First-principles data

Compound, Symmetry, System, Functional, Remark, Result, experiment
Ge2Te3, R-3m, (0001) surface, DFT (PBEsol), -, work function 4.90 eV, -
corundum-type Mg4Ta2O9, "P-3c1, #165", -, Boltzmann equation in r²SCAN, -, "wave-like tunneling fraction of the lattice thermal conductivity at 300 K from the Boltzmann transport equation with r2SCAN 6.70 %; lattice thermal conductivity anisotropy ratio κ_max/κ_min at 300 K (BTE, r2SCAN) 1.12; lattice contribution to the thermal conductivity along the least conducting axis at 300 K, calculated by solving the BTE with the r²SCAN functional 7.52 W/(m·K); mean relative phonon linewidth at 300 K (BTE, r2SCAN) 1.62 %; κ_l,avg (300 K, phonon BTE, r2SCAN) 7.82 W/(m·K); average lattice thermal conductivity at 300 K for a grain size of 20 nm (r2SCAN) 2.6 W/(m·K)", -
half-Heusler YNiBi, "F-43m, #216", "(210)-oriented surface, spin-paired calculation", DFT (r2SCAN), -, surface formation energy 1.28 J m-2, -
CuHg2GaTe4, "I-42m, #121", -, r²SCAN+rVV10, -, net spin moment 0.00 μB/atom, -
Cs5SnBiP2, "P21/c, #14", -, r²SCAN+rVV10, -, cell volume per atom 40.7 Å³ per atom, -
K2CuCdSiAs3, "Pm, #6", (10-1)-oriented surface, r²SCAN+rVV10, may be polar, surface formation energy 0.48 J m-2, -
HfWNi2B2, "Pmn21, #31", -, DFT (r2SCAN), -, shear modulus G 168 GPa; Young's modulus (Y) 418 GPa, -
GaAl(H2S)BrCl5·H2O, P-1, -, G0W0 from r²SCAN, -, minimum vertical gap from one-shot GW before the excitonic correction 7.23 eV, -
Ca3PbSe4, "Pm-3m, #221", (210)-oriented surface, r²SCAN+rVV10, -, surface formation energy 0.72 J m-2, -
Os4AlSi3, "R3, #146", -, DFT (r2SCAN), -, net spin moment 0.00 μB/atom, -
Sc2Pt3Zn14, "R-3m, #166", spin-paired calculation, DFT (r2SCAN), -, cell volume per atom 15.3 Å³ per atom, -
ordered MgSe0.5S0.5, "R3m, #160", (01-18)-oriented surface, DFT (r2SCAN), -, surface formation energy 0.59 J m-2, -
CsLiSi2Te3, "R3c, #161", -, hybrid DFT (HSE06), -, calculated bandgap 2.15 eV, -
Hg2SbOF6, "Fd-3m, #227", -, r²SCAN+rVV10, -, heat of formation -1.90 eV/atom, -
ScZr2C3, C2/m, -, DFT (r2SCAN), -, "ρ_ph(300 K) along the best-conducting direction (r2SCAN, SOC-corrected where applicable) 65.13 uOhm cm", -
jacutingaite (HgPt2Se3), -, -, r²SCAN+rVV10, -, heat of formation -0.42 eV/atom, -
Cs2CaSnCl6, "P4, #75", -, hybrid DFT (HSE06), -, calculated bandgap 3.34 eV, -
TaWC2, "P63/mmc, #194", -, DFT (r2SCAN), -, cell volume per atom 10.7 Å³ per atom, -
IrBO3, R-3c, temperature: 300, Boltzmann equation in r²SCAN, -, "average κ_L (r2SCAN, 300 K) 73.5 W/(m·K); lattice contribution to the thermal conductivity along the least conducting axis at 300 K, calculated by solving the BTE with the r²SCAN functional 68.92 W/(m·K); lattice thermal conductivity anisotropy ratio κ_max/κ_min at 300 K (BTE, r2SCAN) 1.10; mean relative phonon linewidth at 300 K (BTE, r2SCAN) 0.54 %; wave-like tunneling fraction of the lattice thermal conductivity at 300 K from the Boltzmann transport equation with r2SCAN 0.48 %", -
TiNb3O6, "R-3, #148", temperature: 300, Boltzmann equation in r²SCAN, -, "κ_l,avg (300 K, phonon BTE, r2SCAN) 12.11 W/(m·K); lattice contribution to the thermal conductivity along the least conducting axis at 300 K, calculated by solving the BTE with the r²SCAN functional 11.42 W/(m·K); lattice thermal conductivity anisotropy ratio κ_max/κ_min at 300 K (BTE, r2SCAN) 1.18; mean relative phonon linewidth at 300 K (BTE, r2SCAN) 1.17 %; wave-like tunneling fraction of the lattice thermal conductivity at 300 K from the Boltzmann transport equation with r2SCAN 2.67 %", -
Mo4N2H, P-3m1, (10-11) surface, DFT (r2SCAN), -, work function 4.48 eV, -
NaMnTe2, "Pc, #7", -, DFT (r2SCAN), -, net spin moment 0.00 μB/atom, -
Si5C6, "R-3c, #167", -, hybrid DFT (HSE06), -, net spin moment 0.00 μB/atom, -
niobium diboride (NbB2), "I41/amd, #141", -, DFT-LDA, -, D_calc 7.10 g/cm3; decomposition energy ΔE_d (compound minus competing phases) 16 meV per atom; DOS(E_F) 0.33 per eV per atom, "NbB2 (hexagonal, P6/mmm): density = 6.97 g/cm³"
Sc4O4Se3, "Amm2, #38", -, "Boltzmann transport at a constant relaxation time (r²SCAN's bands fitted to HSE06's, with spin-orbit coupling)", -, "n-type PF_max (600 K, τ = 10 fs) 54.0 μW/(cm K²); maximum n-type power factor along the best axis at 600 K (τ = 10 fs) 156.6 μW/(cm K²); power factor S²σ at optimal hole doping at 600 K for a relaxation time of 10 fs 73.1 μW/(cm K²); p-type PF_max (best axis, 600 K, τ = 10 fs) 186.8 μW/(cm K²); electron conductivity effective mass at n = 10²¹ cm⁻³ and 600 K 0.26 m_0; n-type Seebeck coefficient S (CRTA, n = 10²¹ cm⁻³, T = 600 K) -41 μV K⁻¹", -
LiGaSb4, "F222, #22", -, r²SCAN+rVV10, -, calculated bandgap 0.51 eV, -
Sr3CaB8O16, P2, -, G0W0 with spin-orbit coupling, -, calculated bandgap 8.30 eV, -
disilicon tritelluride (Si2Te3), "C2, #5", "temperature: 600, bands: hse06, carriers: electrons, doping: 19", phonons at Γ and the response to a field (r²SCAN+rVV10), -, static permittivity entered in the AMSET transport calculation 9.2; effective PO phonon energy ħω_PO 25 meV, -
Hf2BeC2, R3m, -, DFT (r2SCAN), -, "electrical resistivity due to phonon scattering at 300 K in the direction of highest conductivity, calculated with r²SCAN 11.40 uOhm cm; resistivity anisotropy ρ_max/ρ_min (r2SCAN) 1.07; Ziman resistivity ρ_e-ph at T = 77 K (r²SCAN) 0.98 uOhm cm; temperature coefficient of the phonon-limited resistivity at 300 K 0.492 % per K; Drude relaxation time at 300 K (r2SCAN) 33.1 fs; Drude plasma frequency calculated with r2SCAN 3.51 eV", -
silver(I) dichromate (Ag2Cr2O7), "P-1, #2", -, hybrid DFT (HSE06), -, calculated bandgap 2.45 eV, -
Gd2RuCO2, "Immm, #71", -, "a learned potential, on a structure that the potential relaxed and DFT didn't", -, "MLIP-relaxed volume (no DFT relaxation) 15.59 Å³ per atom; MLFF formation energy E_form of the MLFF-optimised structure without DFT re-optimisation -1.890 eV/atom; ΔE_MLIP vs. competing phases (MLIP-relaxed, not DFT-relaxed) 342 meV per atom", -
Li2Au, "Fm-3m, #225", -, DFT (PBEsol), -, cell volume per atom 18.6 Å³ per atom, -